First-principles data

PBEsol with a finer k-mesh on r2SCAN+rVV10 geometries gives the Al(111)/w-Al₀.₆₇Sc₀.₃₃N(0001)/Al(111) capacitor in short circuit (8 cation planes thick, ordered alloy with zigzag chains of the rarer cation, fcc Al strained to fit the film, abrupt single-domain model, with 1/3 N removed and 1/3 O added for each outermost cation at its top interface, polarized toward the top interface) (remark: not checked against measurements; an electrode reconstructed; an electrode reconstructed in the reference capacitor; includes any change in the interface's reconstruction) an energy change from the stoichiometric interface (relative to N2 and O2 at 0 K, uncorrected) of -2.46 eV per N replaced.
RPBE on r2SCAN+rVV10 geometries predicts that the Pt(111)/w-Al₀.₆₇Sc₀.₃₃N(0001)/Pt(111) capacitor in short circuit (8 cation planes thick, ordered alloy with zigzag chains of the rarer cation, fcc Pt strained to fit the film, abrupt single-domain model, with 1/3 N removed and 1/3 O added for each outermost cation at its top interface, polarized away from the top interface) (remark: not checked against measurements; includes any change in the interface's reconstruction) has an energy change from the stoichiometric interface (relative to N2 and O2 at 0 K, uncorrected) of -3.62 eV per N replaced.